## Ni$_{7}$Mn (Cmmm)
optPBE-vdW results
magnetic moment per atom: 0.89 μB per atom

## Rb2CuBrCl2I (Amm2)
r2SCAN results
remark: not the ground state; doubtful: two programs disagree under PBEsol
magnetic moment per atom: 0.14 μB per atom

## Co$_{7}$Ir$_{5}$ (P3m1)
HSE06 results
remark: not the ground state
magnetic moment per atom: 1.42 μB per atom

## NiCoPt$_{5}$Fe$_{3}$ (Pm)
TM results
magnetic moment per atom: 1.37 μB per atom

## NiCo$_{2}$Ir$_{12}$ (I4/m), -0.8% equibiaxial strain in (001)
PBEsol results
magnetic moment per atom: 0.22 μB per atom

## AgNiPt$_{4}$ (P4/mmm), FM
r2SCAN results
magnetic moment per atom: 0.31 μB per atom

## PtCo$_{6}$Ni (P$\bar{6}$m2)
PBEsol results
magnetic moment per atom: 1.36 μB per atom

## MnNa$_{2}$I$_{6}$ (Fm$\bar{3}$m)
HSE06 results
magnetic moment per atom: 0.34 μB per atom

## CoTi2O4 (Fd-3m)
PBEsol results
magnetic moment per atom: 0.20 μB per atom

## ZrV$_{2}$MgO$_{6}$ (R3), FM
HSE06 results
magnetic moment per atom: 0.40 μB per atom

## NdOI (P4/nmm)
rVV10 results
magnetic moment per atom: 1.00 μB per atom

## Dy$_{2}$Si$_{2}$O$_{7}$ (C2/m)
MS1 results
magnetic moment per atom: 0.91 μB per atom

## Ni$_{2}$Np (R$\bar{3}$m)
HSE06 results
magnetic moment per atom: 0.00 μB per atom
expt.: Ni2Np (Fd-3m): saturation moment per atom 0.4 μB

## Pt$_{2}$VMoTe$_{8}$ (P2)
rev-vdW-DF2 results
magnetic moment per atom: 0.04 μB per atom

## CaCr2S4 (P2/m), spins up-up-down
r2SCAN results
magnetic moment per atom: 0.29 μB per atom

## Ag$_{4}$Pd$_{3}$Mn (Immm), FM
MS1 results
magnetic moment per atom: 0.59 μB per atom